Calculated properties

[r2SCAN+U] MnNbVO6 (space group P21/m): net magnetic moment μ = 0.0 μB/atom
[r2SCAN meta-GGA] FePd3 (space group P63/mmc): net magnetic moment μ = 1.1 μB/atom [lab value: FePd3 (Cu3Au type, Pm-3m): saturation moment per atom = 1.06 μB (300 K)]
[r2SCAN+U] CrSn2F11 (space group Iba2): net magnetic moment μ = 0.2 μB/atom
[r2SCAN meta-GGA] MgTi3Co4 (space group R-3m): net magnetic moment μ = 0.3 μB/atom
[r2SCAN meta-GGA] Na2PuHfS4 (space group P2/m): net magnetic moment μ = 0.0 μB/atom
[r2SCAN meta-GGA] Yb3Co2H12 (space group P-3m1): net magnetic moment μ = 0.0 μB/atom
[r2SCAN meta-GGA] LuCoH3 (space group Cmcm): net magnetic moment μ = 0.0 μB/atom
[r2SCAN+U+rVV10] CdNi2Cl6 (space group P-31m): net magnetic moment μ = 0.0 μB/atom